[RPBE on rescaled PBEsol geometries] nickel (Ni) in Fm-3m, close-packed A-step edge (square microfacet) on the (111) face, unreconstructed, one layer high, from the vicinal (223) surface with terraces 9.9 Å wide (remark: such dipoles came out smaller than the few measured ones): step dipole moment per period (positive if it lowers the work function) = 0.120 D